Simulation summary

Formula; Symmetry; Case; Method; Enthalpy relative to the NiAs-type phase [meV/atom]
CaTe; P63/mmc; at 1.5 GPa, started as wurtzite; RPA@r2SCAN; 189.7